Computed values

Formula & System & Functional & ΔH relative to R-3m [meV/atom] \\
\hline
1T-TiSe$_{2}$ & under 4 GPa pressure, initially 1T with octahedral coordination & RPA@r²SCAN & -82.18 \\